Calculated properties

Q: What does PBEsol give for Cd1 F6 Tl2 Zn1 (P4/mmm)?
A: The K<sub>0</sub> is 71 GPa.